Formula & Space group & System & Functional & Remark & Result \\
\hline
AgIn₂NaS₄ & C2/m & - & GGA-PBEsol & - & hole mass (harmonic mean over directions) 0.894 m_e \\
α-MgO₄S & - & under uniaxial strain of -1.5% in the [010] direction & GGA-PBEsol & doubtful & hole mass (harmonic mean over directions) 2.060 m_e \\
Al₃Ga₂In₃P₈ & Cm & (001) biaxial strain, ε = -0.75% & GGA-PBEsol & - & hole mass (harmonic mean over directions) 0.248 m_e; energy relative to the unstrained cell 1.279 meV/atom; mean in-plane stress, positive in tension -1.197 GPa \\
C₂SiZr & R3m & - & GGA-PBE & doubtful & hole mass (harmonic mean over directions) 0.819 m_e \\
GaInN₄Sc₂ & Pmm2 & (001) in-plane biaxial strain of +1%, no out-of-plane cell relaxation & LDA & - & hole mass (harmonic mean over directions) 0.603 m_e \\
Sc3Y2Al3N8 & Cm & on the lattice of Sc3In2Al3N8 & SCAN & - & hole mass (harmonic mean over directions) 0.476 m_e \\
F₄GaLi & R-3m & - & GGA-PBE & doubtful & hole mass (harmonic mean over directions) 3.140 m_e \\
Mg₂N₄SiSn & C2 & (001) biaxial strain, ε = +2.4% & GGA-PBE & - & hole mass (harmonic mean over directions) 4.560 m_e; energy relative to the unstrained cell 11.29 meV/atom; mean in-plane stress, positive in tension 6.006 GPa \\